With r²SCAN on r²SCAN+rVV10 geometries, we obtain for a free-standing (010) film of 7 cation layers cut from polar orthorhombic (Pca21) HfO2 (polar axis c, bare) (remark: not checked against measurements) a surface formation energy (mean of both faces) of 2.13 J/m^2, a relative energy ΔE referenced to monoclinic P21/c bulk of 562.0 meV per cation, an energy of the parent bulk crystal relative to the bulk monoclinic (P21/c) phase of 61.7 meV per cation and an unsigned vacuum potential jump ΔV_vac between opposite faces of 0.21 eV. With HSE06 ΔSCF on r²SCAN geometries, we obtain for an As–H defect pair (As_N–H_i) in alpha-gallium(III) nitride (charge -1, atom: As with 4 Ga at 2.26 to 2.30 Å, part of the defect) (remark: such values missed their lab check) a ΔEB(As 3d) relative to As_Ga (q = +2) of -5.60 eV.